First-principles data

SeO2 [Cc] by HSE06+BSE → binding energy of the lowest direct exciton 1.509 eV, energy of the lowest bright exciton 3.280 eV, refractive index at 589 nm with excitons 2.063; vs measured: SeO2 (P42/mbc): refractive index = 1.76 (at 589 nm)
La2TiN2S2 [I4/mmm] by PET-OMAD-S (machine-learned potential) → bulk modulus 90 GPa
tetragonal CuGaBr₄ [#82] by AM05 → elastic constant C33 16.64 GPa, elastic constant C44 8.52 GPa, Poisson's ratio (Hill average) 0.186, longitudinal speed of sound in a polycrystal 1.860 km/s, transverse speed of sound in a polycrystal 1.155 km/s, elastic Debye temperature 120.8 K
triclinic C₁₆H₂₂Br₆F₂N₂Pb [#2] by SevenNet-l3i5+D3(BJ) (machine-learned potential) → bulk modulus 13 GPa